Calculated properties

According to rev-vdW-DF2, SiBrCH3 on the Si-terminated (021) facet of TiSi2 in the C49 structure (axis convention a < c < b) (remark: some starts fell apart, so it may be short-lived) has a net Bader charge on the adsorbate of -0.01 e, a work function change on adsorption (one adsorbate per 1.36 nm²) of -0.18 eV and a highest harmonic wavenumber of the adsorbate of 3038 cm-1.
At the rev-vdW-DF2 level, SiCl(CH3)2/Ni(111) shows a net Bader charge on the adsorbate of 0.18 e, a work function change on adsorption (one adsorbate per 0.85 nm²) of -0.61 eV and a highest harmonic wavenumber of the adsorbate of 3016 cm-1.